## c-boron nitride, N<sub>i</sub>, charge 0, spin 1/2, about D2 symmetry, nucleus: B with 4 N at 1.56 to 1.58 Å, 2.87 Å from the atom with the most spin, mean of 4 alike
r2SCAN on HSE06 geometries results
¹¹B nuclear quadrupole coupling eQV_zz/h: -0.14 MHz
Voronoi spin population of the atom: 0.000 electrons